Compound, Space group, Functional, CBM effective mass [m₀]
SiF2O3S2, "P3121, No. 152", rev-vdW-DF2, 1.65